Calculated properties

With GGA-PBE, we obtain for the rock-salt PbSe (1 1 0) surface (t_film = 8.7 Å) an ionisation energy of 4.51 eV.
Calculations on the AlIn2Sb3 (11-20) surface in P3m1 (t_film = 6.7 Å) with DFT-LDA yield an ionisation energy of 4.90 eV.
With GGA-PBEsol, we obtain for ordered In0.5Al1.5O3 in R3 an average electron effective mass of 0.36 m₀.
With GGA-PBEsol, we obtain for ordered Zn0.5Hg0.5S0.5Se0.5 in R3m a formation energy of -0.43 eV/atom.
Calculations on the ordered CdSe0.4Te0.6 (1 0 0) surface in I-4m2 (t_film = 6.7 Å) with PET-OMAD-S (machine-learned potential) yield a surface energy per unit area of 0.30 J m⁻².
With DFT-LDA, we obtain for the (101) surface of CuAl2-type CrSb2 in I4/mcm (6.5 Å film) (remark: doubtful: it includes the strain energy of another functional's geometry) a surface energy per unit area of 1.00 J m⁻².
In the lab, TaSi2 (P6222) shows a = 4.773, c = 6.552 Å (CrSi2 type) and a density of 9.1 g/cm³ (ceramic, 298 K). With GGA-PBE, we obtain for C40 TaSi2 a lattice parameter along the a axis of 4.808 angstrom, a c of 6.595 angstrom, a crystal density of 8.948 g/cm³, a mean nearest-neighbour distance of 2.583 angstrom and a smallest interatomic separation of 2.566 angstrom.
Calculations on substitutional Ni on the Co site (site 6 of 7) in Co7Ir3 in P3m1 (with 14.3% nickel) with GGA-PBEsol (remark: doubtful) yield a density of states within about 0.4 eV of the Fermi energy of 1.150 states/eV per atom, a spin polarization ratio near the Fermi energy of -24.47 % and a M_tot per cell of 10.5 Bohr magnetons.
With PET-OMAD-S+D3(BJ) (machine-learned potential), we obtain for an atomically thin sheet of GaIn2Se2S in Cm (1L) a formation energy of -0.40 eV/atom.
Calculations on a neutral Pd-site vacancy (site 1 of 3) in Pd4Y3 in R-3 (28-atom simulation cell, Pd-rich chemical potentials) with BLYP (remark: doubtful: it includes the strain energy of another functional's geometry) yield an energy of formation of 1.41 eV.
Calculations on Sn3Si2GeO12 in P2 with r²SCAN (remark: doubtful: the cell and its end members may not have kept one structure) yield a ΔE_mix vs. P2 SnSiO4 and P2 SnGeO4 of 2.744 meV/atom.
With GGA-PBEsol, we obtain for substitutional S on the N site (next to 2 Nb and 4 Ti) in NbTi4N5 in C2/m (1 in every 15 substituted) a lattice parameter along the a axis of 10.09 angstrom, a length of lattice vector b of 3.031 angstrom, a c of 7.456 angstrom, an average of the 6 shortest interatomic distances from the doping site of 2.355 angstrom and a relative variation of the volume per atom of 3.712 %.